Within HSE06, Pd_C in carbon in #227 (charge -1, spin 3/2, about Td symmetry, nucleus: C with 3 C at 1.49 Å and 1 Pd at 1.87 Å, 1.87 Å from the atom with the most spin, mean of 4 alike) is found to have an isotropic ¹³C hyperfine coupling constant of 13.6 MHz, a ¹³C anisotropic hyperfine parameter b (A∥ = a + 2b) of 13.1 MHz, a N↑ − N↓ in the atom's Voronoi cell of 0.329 electrons, a s contribution to the site's PAW-sphere spin magnetisation of 0.013 electrons and a p-orbital spin population in the atom's PAW sphere of 0.210 electrons.
A complex of a C monovacancy and Si-site vanadium in 4H-silicon carbide (4H polytype, charge -2, spin 1/2, on the hexagonal site of C and the quasi-cubic site of Si, about Cs symmetry, nucleus: C with 3 Si at 1.84 to 1.86 Å and 1 V at 2.26 Å, 2.26 Å from the atom with the most spin) was studied in r2SCAN on HSE06 geometries (remark: in a test radical the isotropic part was over 25% off the all-electron value), where its isotropic ¹³C hyperfine coupling constant equals -12.9 MHz and its ¹³C anisotropic hyperfine parameter b (A∥ = a + 2b) equals 0.73 MHz.